DFT results

Task: estimate the r2SCAN result for Pt15WSe16 in Fmm2, no. 42.
Answer: crystallographic density Dx 10.45 g/cc, signed distance to the hull of all other phases (positive above) 121 meV atom⁻¹ and crystal binding energy relative to isolated atoms 4.46 eV atom⁻¹

Task: estimate the r2SCAN result for Cu3WO6 in Pa-3, no. 205.
Answer: shear modulus 58 GPa and Young modulus 151 GPa